DFT results

When CeO2 (Fm-3m) (fluorite-type structure, in tension along [110], other stresses relaxed) is calculated with DFT-r2SCAN (remark: past the first instability in r2SCAN), the interatomic distance of the most elongated Ce-O neighbor pair at 30% strain in tension is 2.846 Å, the interatomic distance of the most elongated Ce-O neighbor pair at 32.5% strain in tension is 2.891 Å and the interatomic distance of the most elongated Ce-O neighbor pair at 35% strain in tension is 2.937 Å.